Computed values

## SnHg₄Se₃Te₂ [R3m]
TPSS results
remark: doubtful
DOS near E_F (about ±0.2 eV): 0.330 states/eV per atom

## Ru2GeGa [P4/mmm]
DFT (r2SCAN) results
DOS near E_F (about ±0.2 eV): 0.530 states/eV per atom
⟨v_F⟩: 4.944 10⁵ m/s
ħω_p (directional average): 7.073 eV
free-carrier plasma energy in the ab plane: 7.101 eV
ħω_p,c: 7.017 eV
direction-averaged resistivity scaling figure of merit (ρ_0λ): 8.667 10⁻¹⁶ Ω m²

## Al₄N₃P [P3m1], at 12 GPa
hybrid DFT (HSE06) results
DOS near E_F (about ±0.2 eV): 0.017 states/eV per atom

## Pt₂YGe₂ [I4/mmm]
LDA (VWN) results
DOS near E_F (about ±0.2 eV): 0.535 states/eV per atom

## Pt₂LaAs₂ [I4/mmm]
hybrid DFT (HSE06) results
DOS near E_F (about ±0.2 eV): 0.380 states/eV per atom

## η-Ti₃N₂, at 5 GPa
DFT (PBEsol) results
DOS near E_F (about ±0.2 eV): 0.511 states/eV per atom

## TiAuZn2 [Fm-3m]
DFT (r2SCAN) results
DOS near E_F (about ±0.2 eV): 0.720 states/eV per atom
⟨v_F⟩: 2.858 10⁵ m/s
ħω_p (directional average): 3.797 eV
direction-averaged resistivity scaling figure of merit (ρ_0λ): 12.10 10⁻¹⁶ Ω m²

## PtCu₄ [C2/m]
DFT (PBEsol) results
remark: doubtful: it relaxed to a cell whose proportions differ from the given one's by over 8%
DOS near E_F (about ±0.2 eV): 0.338 states/eV per atom
isotropic shear modulus μ (Hill approximation): 58.20 GPa
modulus of elasticity (Hill average): 158.5 GPa
ħω_p (directional average): 6.495 eV
free-carrier plasma energy in the ab plane: 6.573 eV
ħω_p,c: 6.335 eV

## D022 vanadium trialuminide, +1.6% uniaxial strain along [100], other dimensions held
DFT (r2SCAN) results
DOS near E_F (about ±0.2 eV): 0.218 states/eV per atom
⟨v_F⟩: 2.018 10⁵ m/s
strain energy: 2.812 meV atom⁻¹
tension-positive uniaxial stress: 3.830 GPa

## AlNiGe [F4̄3m], at 12 GPa
DFT (r2SCAN) results
DOS near E_F (about ±0.2 eV): 0.308 states/eV per atom
⟨v_F⟩: 9.535 10⁵ m/s

## Ge₄C [R3m], +3% biaxial strain in the (0001) plane, other dimensions held
DFT (PBEsol) results
DOS near E_F (about ±0.2 eV): 0.127 states/eV per atom
strain energy: 19.11 meV atom⁻¹
direction-averaged in-plane stress σ_ip (positive for tension): 5.233 GPa

## CoIrNb [P6₃/mmc], +3.6% uniaxial strain along [11-20], other dimensions held
DFT (PBEsol) results
DOS near E_F (about ±0.2 eV): 0.814 states/eV per atom
strain energy: 24.68 meV atom⁻¹
tension-positive uniaxial stress: 15.45 GPa

## Y2SnSe [R-3m]
optB88-vdW results
DOS near E_F (about ±0.2 eV): 0.367 states/eV per atom
⟨v_F⟩: 4.288 10⁵ m/s

## RuAg3 [P-6m2], on the lattice of RuRh3
hybrid DFT (HSE06) results
DOS near E_F (about ±0.2 eV): 0.395 states/eV per atom
spin polarisation near the Fermi level: -31.62 %

## HfSc₂N₂ [Immm]
OFR2 results
DOS near E_F (about ±0.2 eV): 0.485 states/eV per atom

## Pd₂PtHf [I4/mmm]
DFT-LDA results
DOS near E_F (about ±0.2 eV): 0.418 states/eV per atom
⟨v_F⟩: 4.407 10⁵ m/s